DFT results

r2SCAN gives Ag_Ca in beta-Ca3N2 (1 out of 18) a length of lattice vector a of 6.148 angstrom, a cell length c of 16.50 angstrom, an average distance from the impurity site to the 4 nearest atoms of 2.613 angstrom and an atomic volume change ΔΩ/Ω_0 of -0.755 %. r2SCAN gives a (010)-oriented surface of MnCu2Zn6 [#12] (film thickness 3.8 Å) (remark: not the ground state) an average DOS within approximately ±0.2 eV of the Fermi level of 0.458 states/eV per atom and a maximum atom-resolved spin moment of 4.232 μB.